Calculated properties

Compound; System; Method; Remark; O K-edge onset energy relative to that of the same atom in the defect-free cell [eV]; O K-edge XAS spectral centroid relative to that of the same atom in the absence of the defect [eV]
a-GaZnO (Ga:Zn = 5:1); "O atom (neighbours Ga at 1.84 Å (which has 4 O), Ga at 1.89 Å (4 O), Ga at 1.92 Å (4 O); 2.33 Å from the defect) at an O vacancy (charge +2; the missing O was bonded to 3 Ga; nearest metals Ga at 1.9 Å, Ga at 2.2 Å, Ga at 2.3 Å, Ga at 3.0 Å and Ga at 3.5 Å)"; r2SCAN with a full core hole; "such values missed their lab check; a learned potential made the glass"; 0.89; 0.29
amorphous multicomponent oxide with In, Ga and Zn cations in a mole ratio of 5:1:3; "O atom (neighbours Ga at 1.85 Å (which has 4 O), Zn at 2.04 Å (4 O), In at 2.11 Å (5 O), Zn at 2.26 Å (4 O); 3.52 Å from the defect) at an O vacancy (charge +2; the missing O was bonded to 1 In, 1 Ga and 1 Zn; nearest metals Ga at 1.8 Å, Zn at 2.1 Å, In at 2.4 Å, Zn at 3.3 Å and In at 3.4 Å)"; r2SCAN with half a core hole; "such values missed their lab check; a learned potential made the glass"; 0.54; -0.23